DFT results

compound, space group, theory, result
ordered Sr1.5Ca0.5N2H, P1, HSE06, calculated band gap 0.00 eV
RbOsF6, R-3m, MGGAC, largest spin moment on one atom 2.262 μB
RhIr, P-6m2, HSE06, density of states within about 0.2 eV of the Fermi level 1.109 states/eV per atom; mean Fermi velocity 5.376 10⁵ m/s
ordered Mg0.25Hg0.25Zn0.5Se, P3m1, PBEsol, volume 24.8 Å³ per atom
ordered HgS0.25Se0.75, R3m, SCAN, calculated band gap 0.00 eV
Ca2SeTe, R3m, r2SCAN, volume 39.5 Å³ per atom
YRb3I6, R-3, LDA, elastic constant C33 13.49 GPa; elastic constant C44 3.05 GPa; Poisson's ratio (Hill average) 0.395; longitudinal speed of sound in a polycrystal 2.133 km/s; transverse speed of sound in a polycrystal 0.890 km/s; elastic Debye temperature 84.58 K
rocksalt InAs, -, v2-sregTM, density of states within about 0.4 eV of the Fermi level 0.511 states/eV per atom